Calculated properties

compound & space group & theory & remark & formation energy [eV/atom] \\
\hline
AgSc4AlSe8 & P-42m & SevenNet-l3i5 (machine-learned potential) & - & -1.18 \\
rhombohedral Al$_5$N$_4$Sb & R3m & r2SCAN+D3(BJ) & - & -1.19 \\
monoclinic In$_2$N$_5$Sc$_3$ & C2/m & PET-MAD-S 1.6 (machine-learned potential) & - & -1.30 \\
Hf3ZrO8 & P1 & r2SCAN & - & -3.79 \\
trigonal Cd$_8$S$_7$Se & P3m1 & AM05 & - & -0.59 \\
orthorhombic Ge$_5$Pb$_3$ & Pmm2 & OFR2 & - & 0.20 \\
tetragonal CuLaNiSi$_2$ & I-4m2 & BLYP & - & -0.56 \\
tetragonal AsCs$_2$Mg$_2$P & P4mm & SCAN & doubtful: it includes the strain energy of another functional's geometry & -0.79 \\